DFT results

cesium silver rhodium chloride Cs2AgRhCl6 (space group P-3m1)
functional: HSE
calculated direct band gap: 2.983 eV
directional harmonic mean hole mass ⟨1/m_h*⟩⁻¹: 2.749 m₀

pseudocubic Si3P4 (space group P-43m), +1.5% biaxial strain in the (110) plane
functional: HSE
calculated direct band gap: 1.079 eV

lead cadmium selenide PbCdSe2 (space group R3m), on the lattice of PbHgSe2
functional: HSE
calculated direct band gap: 1.814 eV

Cd3Mg3S4Se2 (space group P3m1)
functional: HSE
calculated direct band gap: 2.777 eV
directional harmonic mean hole mass ⟨1/m_h*⟩⁻¹: 0.626 m₀

PbGe2Te3 (space group Cm), +1% biaxial strain in the (001) plane
functional: DD-r2SCANH
calculated direct band gap: 1.230 eV

Rb2TlPO4 (space group Imm2), on the lattice of K2TlPO4
functional: mTASK
calculated direct band gap: 6.308 eV

sodium lithium antimonide Na2LiSb (space group F-43m)
functional: GW (G0W0@HSE06)
calculated direct band gap: 2.123 eV

Rb4Li2BiSb (space group Amm2), +3% uniaxial strain along [001]
functional: GW (G0W0@r2SCAN)
calculated direct band gap: 1.518 eV

ordered PbSe0.75Te0.25 (space group Imm2)
functional: HSE
calculated direct band gap: 1.385 eV

indium gallium aluminum arsenide In2Ga2AlAs5 (space group Imm2), on the lattice of In2Ga2AlP5
functional: GGA-PBEsol
calculated direct band gap: 0.718 eV

Ca2AuO2Br (space group R-3m)
functional: BLYP
calculated direct band gap: 3.345 eV

cesium aluminum hydride CsAlH2 (space group Cmcm)
functional: RS-DDH
calculated direct band gap: 1.749 eV

BaPbC4N4S4 (space group C2)
functional: GGA-PBEsol
calculated direct band gap: 2.853 eV

PtSeSO8 (space group Cm), +1.6% biaxial strain in the (010) plane, other dimensions held
functional: r2SCAN+D3(BJ)
calculated direct band gap: 2.333 eV

CdZnS2 (space group P63mc)
functional: HSE
calculated direct band gap: 2.314 eV

MgHg3S2Se2 (space group Fmm2)
functional: B3PW91
calculated direct band gap: 1.275 eV